Computed values

Formula	Symmetry	Case	Method	Density of states within about 0.2 eV of the Fermi energy [states/eV per atom]
Au2Nb3	I4/mmm, #139	pressure: 3 GPa	r²SCAN	0.820